Computed values

[LDA] monoclinic PbGeSe2 (No. 8): energy relative to the composition-weighted average of GeSe and PbSe in their R-3m forms = 41.26 meV/atom